Calculated properties

At the PBEsol level, Au substituting for Ir (AuIr) (site 2 of 3) in MgLa2Ir4Si3 [C222, No. 21] (1-in-12 replacement) shows an electronic density of states near the Fermi level (within about 0.4 eV) of 0.563 states/eV per atom.
According to HSE06, MnNi2Zn(110) [Fm-3m, No. 225] (film 8.0 angstroms in thickness) has an electron work function of 4.28 eV.
At the BEEF-vdW level, Zn substituting for Ge (ZnGe) (7-fold site) in Y2PtAl6Ge4 [R-3m, No. 166] (1-in-16 replacement) (remark: doubtful) shows an electronic density of states near the Fermi level (within about 0.4 eV) of 0.235 states/eV per atom.
According to HSE06, the (10-10) surface of ZrRh3Zn2 [P-3m1] (7.5 Å film) has an electronic density of states near the Fermi level (within about 0.2 eV) of 0.310 states/eV per atom.